Simulation summary

r2SCAN meta-GGA gives ScAl7N8 (#8) a net spin moment of 0.00 μB per atom.

r2SCAN meta-GGA gives PdP (#194) a density of 7.28 g cm⁻³, an energy above the lowest-energy combination of other phases of 236 meV per atom and a density of states at the Fermi energy of 0.42 per eV per atom.

HSE06 hybrid DFT gives Ba3Al2Sb4 (#58) a calculated minimum direct band gap of 0.72 eV, a density of 4.78 g cm⁻³ and an energy above the lowest-energy combination of other phases of 39 meV per atom.

r2SCAN meta-GGA predicts that K2CuVS4 (#70) has a G-modulus of 9.4 GPa and an E-modulus of 24.7 GPa.

r²SCAN+U predicts that NiMnO3 (#161) has a G-modulus of 119 GPa and an E-modulus of 300 GPa.

r²SCAN+rVV10 predicts that a (013)-oriented surface of Rb2CdGeTe4 (#70) has a surface energy γ of 0.25 J m-2.

r2SCAN meta-GGA predicts that Mg12GaP3N4 (P4/mmm) has a density of 2.90 g cm⁻³, an energy above the lowest-energy combination of other phases of 57 meV per atom, an atomization energy per atom of 3.38 eV atom⁻¹ and a density of states at the Fermi energy of 0.23 per eV per atom.

r2SCAN meta-GGA predicts that TiNb2C3 (#12) has a G-modulus of 212 GPa and an E-modulus of 514 GPa.